First-principles data

[r2SCAN] S substituting for Si at the coincidence interface of tetragonal MoSi2(110) with Ti(0001), 1 solute per 0.71 nm², 4:9 surface unit cell match, twist angle 0.1°, Ti strain 2.8% and 2.5% (remark: this method missed its lab check; an idealized interface, with no sites tried inside the Ti; a lower structure may exist; a lower, rearranged form isn't counted; the conductor would break within itself first): Rice-Wang change in cleavage work per impurity atom (negative when embrittling), impurity left on the MoSi2 side of the cleaved interface = -0.83 eV, change in ideal work of separation per unit area on solute segregation, solute remaining on the MoSi2 surface = -0.19 J/m^2
[r2SCAN] Cl on O's site in a stack of amorphous Al2O3 between Mo(110) electrodes, 9.0 Å from the electrode's outer plane at interface 2, in the amorphous Al2O3, at a site bonded to 3 Al, 8.9×10¹³ per cm² (remark: one site in one model; the defect moves or rebonds away from this site): defect charge state q at the Fermi level of the electrode = 1 e, ΔN_Bader of the electrode due to the defect (positive for electrons gained) = 0.30, atoms-in-molecules (AIM) net charge on the chlorine atom = -0.84 e, shortest bond distance from the Cl atom, to a neighboring Al = 2.24 Å
[LAK on r2SCAN geometries] amorphous InGaZnO4, Ga atom (bonded to 4 O; 3.91 Å from the defect) at interstitial H (charge -1; as a hydroxyl; nearest metals Ga at 2.4 Å, Ga at 2.4 Å, Zn at 2.6 Å, Zn at 3.1 Å and Zn at 3.1 Å) (remark: such values missed their lab check; a learned potential made the glass; metals trap two of the electrons, and in HSE06 such forms are almost never as stable as charge +1; includes a lasting rearrangement of the glass): C_Q (e²qQ/h) of ⁷¹Ga = -14.9 MHz
[HSE06 on r2SCAN geometries] a-In–Ga–Zn–O with cation ratio In:Ga:Zn = 4:2:3, O atom (bonded to 2 In, 1 Ga and 1 Zn; to 2 In and 1 Ga without the defect; 3.63 Å from the defect) at interstitial H (charge -1; as a hydroxyl; nearest metals In at 2.6 Å, In at 2.7 Å, In at 3.0 Å, Zn at 3.0 Å and In at 3.2 Å) (remark: such values missed their lab check; a learned potential made the glass; metals trap two of the electrons, and in HSE06 such forms are almost never as stable as charge +1): C_Q (e²qQ/h) of ¹⁷O = 1.53 MHz
[transition-state theory on rev-vdW-DF2//r2SCAN+rVV10] Si0.5Ge0.5(100)-(2×1), with one H on each dimer atom, reaction Si-H* + ZrCl4 → Si-ZrCl3* + HCl (ligand exchange on a hydrogen-ended surface), 1.22 nm² cell (remark: not checked against measurements; one random arrangement of the alloy; the products lie above the transition state): log10 of the gas-surface reaction rate in s⁻¹ per free site at a reactant gas pressure of 1 Torr and 100 °C = -13.5, log10 of the gas-surface reaction rate in s⁻¹ per free site at a reactant gas pressure of 1 Torr and 200 °C = -10.3, log10 of the gas-surface reaction rate in s⁻¹ per free site at a reactant gas pressure of 1 Torr and 300 °C = -8.1, log10 of the gas-surface reaction rate in s⁻¹ per free site at a reactant gas pressure of 1 Torr and 400 °C = -6.5, log₁₀ of the first-order rate constant for reaction from the adsorbed state, in s⁻¹, at 100 °C = -7.4, log₁₀ of the first-order rate constant for reaction from the adsorbed state, in s⁻¹, at 200 °C = -3.0
[r2SCAN] rock salt-type AlN:Mg,Si (4.17% Mg, 4.17% Si, relative to all cations), unstressed, disorder represented by a single Al44Mg2Si2N48 quasirandom cell (remark: the same calculation in HSE06 missed its lab check): calculated E_gap (counting any defect levels) = 4.71 eV
[HSE06-D3(BJ)//r2SCAN+rVV10] amorphous MoO3 with 4.1 OH/nm² (model of the native oxide on Mo), reaction HfCpCl3 → Hf(C5H5)Cl2* + Cl* (HfCpCl3 = trichloro(cyclopentadienyl)hafnium), 1.46 nm² surface unit cell (remark: not checked against measurements; one patch of a glass that a learned potential made): reaction energy with the products still adsorbed, referenced to the separated reactants = -0.98 eV
[RPBE] a single Ru adatom on Cu(111) with Zn in a quarter of its top layer (remark: the same calculation in r2SCAN+rVV10 missed its lab check on metal adatoms; the added element's arrangement is assumed): adatom binding energy relative to the free atom (negative = bound) = -2.978 eV
[PBEsol] single Ru adatom on Ru(0001) with a 3:1 Ru:Sn mixed surface layer (remark: functionals disagree on its spin; the added element's arrangement is assumed): d_TS(ad–Ru), shortest, lowest-barrier hop = 2.21 Å, z_TS − z_top(clean) for the lowest-barrier hop = 1.39 Å, Bader partial charge at the lowest-barrier hop's transition state = -0.13 e, absolute value of the Hirshfeld-projected spin moment on the adatom, easiest-hop TS = 0.00 μ_B
[PBE0-D3(BJ)//ωB97X-D3(BJ)] dissociative ionization of gaseous Ru(OH)2 by electron impact to give Ru(OH) + OH⁺ + 2 e⁻ (remark: not checked against measurements): thermochemical onset at 0 K = 16.90 eV
[HSE06] V_O near the SiO2/4H-SiC(11-20) interface, 2.2 Å from interface 2 in a-SiO2, coordinated by 2 Si (remark: one site in one model): total spin magnetization in charge state +1 = 1 μ_B, minimum Si–Si distance across the vacancy (q = +1) = 3.86 Å, Hirshfeld spin on the main spin-bearing atom, Si, q = +1 = 0.65 μ_B
[PBE0-D3(BJ)/SMD//B3LYP-D4] the aqueous cleavage of the Si-F bond of Si(SiH3)3-F (a cluster model of silicon after a halogen's etch) by NH3, 3 further explicit waters, etchant at 1 mol/L, associative path (remark: this method missed its lab check): overall free-energy barrier ΔG‡ (25 °C, largest climb from the reactants or any earlier minimum) = 75.4 kJ/mol, log10 k (Eyring, per bond, k in s⁻¹, 25 °C, 1 M etchant) = -0.4
[RPBE] single Ir adatom at an A-type step on Ir(111) with Si in every other edge site (remark: the same calculation in r2SCAN+rVV10 missed its lab check on metal adatoms; the added element's arrangement is assumed): energy change on adsorbing a free atom at the step's foot (negative if bound) = -6.179 eV
[ωB97M-V/SMD//B3LYP-D4] first transition state in the aqueous cleavage of the Si-N bond of Si(NH2)(OH)2-NH2 (a cluster model of silicon nitride) by F⁻, 3 further explicit waters, etchant at 1 mol/L, associative path; at this point: Si-F forms: Si-N WBO (bond to leaving group) = 0.76, intrinsic atomic orbital partial charge on the central silicon atom = 1.84 e, IAO partial charge of the leaving nitrogen atom = -1.02 e, Wiberg bond order (WBO) of the forming silicon–fluorine bond = 0.15
[ωB97X-D3(BJ)] gaseous SiCl3(StBu)⁻, doublet, in loosely held pieces, anion of: (tert-butanethiolato)trichlorosilane: energy of zero-point vibrations = 3.394 eV
[PBEsol on r2SCAN+rVV10 geometries] freestanding (001)-oriented monoclinic ZrO2 (P21/c) thin film with a thickness of 6 cation layers, H2O uptake: 4 per 27 Å² per face (remark: the same calculation in r2SCAN+rVV10 missed its lab check): surface energy (mean of both faces, relative to the crystal and free H2O at 0 K) = -1.06 J/m^2, average adsorption energy E_ads per H2O molecule, referenced to the clean slab (negative if favourable) = -1.092 eV
[r2SCAN] zincblende GaN with 33.3% La cation substitution, unstressed, disorder represented by a single Ga32La16N48 quasirandom cell (remark: not checked against measurements): a-axis length = 4.839 Å
[a collision-limit estimate on r2SCAN-D4//PBE0-D3(BJ)] gas-phase reaction [GaH2Br]2 → 2 GaH2Br (remark: not checked against measurements): log10 of an upper bound on the high-pressure rate constant in s⁻¹ at 200 °C = 6.3, log10 of an upper bound on the high-pressure rate constant in s⁻¹ at 300 °C = 8.3, log10 of an upper bound on the high-pressure rate constant in s⁻¹ at 400 °C = 9.7
[PBEsol on HSE06 geometries] alpha-quartz SiO2, copper interstitial defect, charge +2, spin 1/2, about C1 symmetry, nucleus: O with 2 Si at 1.65 to 1.67 Å and 1 Cu at 2.23 Å, 2.23 Å from the atom with the most spin: ¹⁷O A_iso = -22.6 MHz, axial component of the ¹⁷O hyperfine tensor, (A∥ − A_iso)/2 = -10.3 MHz, net unpaired spin inside the atomic Voronoi polyhedron = 0.058 electrons
[HSE06] wurtzite GaN co-doped with Sr (4.17% of cation sites) and Sn (4.17% of cation sites), zero stress, one Ga44Sr2Sn2N48 special quasirandom structure (SQS), single-domain (remark: not checked against measurements): 33 component of the piezoelectric stress tensor e = 0.82 C/m², 31 component of the piezoelectric stress tensor e = -0.41 C/m², 15 component of the piezoelectric stress tensor e = -0.31 C/m², substrate-clamped piezoelectric coefficient (e31,f) = -0.64 C/m²
[PBEsol on HSE06 geometries] 3C-SiC (space group F-43m), O on C's site next to a vacancy of Si, 3C polytype, charge -1, spin 1/2, about Cs symmetry, nucleus: Si with 4 C at 1.83 to 1.91 Å, 1.83 Å from the atom with the most spin, mean of 2 alike (remark: not a gapped ground state in this method): net unpaired spin inside the atomic Voronoi polyhedron = 0.012 electrons
[harmonic transition-state theory on rev-vdW-DF2] loss of one F atom from adsorbed SiCl2F to the surface, forming SiCl2* and F*, on Si-terminated MoSi2(112) in the tetragonal phase (remark: this method missed its lab check on barriers; the saddle has no imaginary mode on a rigid slab): base-10 logarithm of the forward reaction rate constant in s⁻¹ at 200 °C = 7.8, base-10 logarithm of the forward reaction rate constant in s⁻¹ at 300 °C = 8.5, base-10 logarithm of the forward reaction rate constant in s⁻¹ at 400 °C = 9.1, log10 of the reverse reaction rate per site in s⁻¹ at unit coverages and 300 °C = 6.8
[r2SCAN on r2SCAN+rVV10 geometries] bare (110) surface of rutile TiO2, surface Ti atom (bonded to 5 O, and to N of the adsorbate; 1.1 Å below the adsorbate-free surface's top heavy atom) beside the adsorbed product of the step Hf(NMe2)4 → Hf(NMe2)3* + NMe2*, areal coverage of 0.87 per square nanometer (remark: the product may have lower forms; less sure, as electrons probably drifted into a level that the hole pulls down): q_Bader(Ti) with the core hole (hole charge included) = 2.04 e
[r2SCAN on HSE06 geometries] alpha-Al2O3, magnesium substitutional on aluminum, charge +1, spin 1, about C1 symmetry, nucleus: O with 3 Al at 1.84 to 1.92 Å and 1 Mg at 1.96 Å, 4.25 Å from the atom with the most spin (remark: the sign means little, as η is near 1): ¹⁷O C_Q = 1.69 MHz
[LDA] wurtzite AlN co-doped with Zn (16.7% of cation sites) and Ti (16.7% of cation sites), unstressed, disorder represented by a single Al32Zn8Ti8N48 quasirandom cell (remark: the same calculation in r2SCAN+rVV10 missed its lab check): ion-clamped dielectric constant perpendicular to c = 5.74, ε∞ (E ∥ c) = 6.12
[LAK on r2SCAN geometries] a-In–Ga–Zn–O with cation ratio In:Ga:Zn = 2:3:1, O atom (bonded to 2 In, 1 Ga and 1 Zn; 3.64 Å from the defect) at interstitial H (charge +1; as a hydroxyl; nearest metals Ga at 2.4 Å, Ga at 2.5 Å, Ga at 2.8 Å, Ga at 2.8 Å and In at 3.2 Å) (remark: such values missed their lab check; a learned potential made the glass): C_Q (e²qQ/h) of ¹⁷O = 2.95 MHz
[transition-state theory on r2SCAN+rVV10] bare Mo(110) surface, reaction aniline → C6H6N* + H* (by C-H scission), supercell area 1.12 nm², p_gas = 10 Pa (remark: this method missed its lab check on sticking probabilities; assumes that the H is carried off; with estimated vibrations): log10 of the net turnover frequency in s⁻¹ at 150 °C, neglecting competing reactions = 3.7, log10 of the net turnover frequency in s⁻¹ at 250 °C, neglecting competing reactions = 4.4, log10 of the net turnover frequency in s⁻¹ at 350 °C, neglecting competing reactions = 4.3, log10 of the net turnover frequency in s⁻¹ at 450 °C, neglecting competing reactions = 4.3
[r2SCAN+rVV10] tetragonal Hf0.5Zr0.5O2 (P42/nmc) doped with nitrogen on 9.38% of the anion sites, charge-balanced by oxygen vacancies on 4.69% of the O sites, unstressed, disorder represented by a single Hf16Zr16O55N6 quasirandom cell: effective CN of Hf = 6.7, mean bond distance of Hf to its bonded neighbours = 2.148 Å, effective CN of Zr = 6.8, mean bond distance of Zr to its bonded neighbours = 2.163 Å, effective CN of N = 3.9, mean bond distance of N to its bonded neighbours = 2.169 Å
[ωB97M-V//ωB97X-D3(BJ)] gaseous AlF2(OMe2), name: (dimethyl ether)difluoroaluminium (remark: not checked against measurements): electron affinity (adiabatic, anion in loosely held pieces) = 1.37 eV
[r2SCAN+rVV10 with HSE06 band edges] 1T-HfS2 (space group #164), silicon interstitial defect, dopant-favourable growth limit, μ_Si − μ_Si(elemental) = 0 eV (remark: a lower state may be missing; the guest may have taken a host atom's site; not checked against measurements): defect formation energy ΔH_D,q (q = +2, E_F = E_V) = -1.32 eV, defect formation energy with E_F halfway between the VBM and CBM = 0.54 eV
[LC-ωPBE-D3(BJ)/SMD//B3LYP-D4] aqueous cleavage of the In-O bond of In(OH)2(H2O)-OZn(OH)(H2O)2 (a cluster model of an oxide of In, Ga, Zn or Sn, such as IGZO or ITO) by F⁻, with 3 more explicit water molecules and 1 mol dm⁻³ etchant, entering group attaches to the metal first, not the most favourable route found (remark: this method missed its lab check; rough, as a constrained structure stands in for a saddle; the metal has fewer neighbors than in many solids, so may react far more easily than its film; the metal may hold too few waters; ωB97M-V's barriers on metals are below measured ones; forms with a further bridge, which can be much lower, were left out): overall free-energy barrier ΔG‡ (25 °C, largest climb from the reactants or any earlier minimum) = 46.1 kJ/mol
[transition-state theory on r2SCAN+rVV10 (no better than guessing on published processes)] bare Mo(110) vs. methylated amorphous SiO2 standing in for SiOCH, σ(Si-CH3) = 2.8 nm⁻², σ(OH) = 1.4 nm⁻², initial uptake of MoCl5 after the inhibitor acetylacetone (enol) (100 Pa; a layer with a one-molecule gap in each cell wherever it stays), precursor pressure at the surface 10 Pa (remark: this method missed its lab check on sticking probabilities; first steps on ideal surfaces, not a film's selectivity; one patch of a glass that a learned potential made; the slab may have a lower form; this approach missed its lab check on selectivity; uptake on Mo(110) may be too high): log10 uptake rate on Mo(110) minus log10 uptake rate on SiOCH at 250 °C = 3.3, log10 uptake rate on Mo(110) minus log10 uptake rate on SiOCH at 400 °C = 3.7, log10 uptake rate on Mo(110) minus log10 uptake rate on SiOCH at 550 °C = 3.9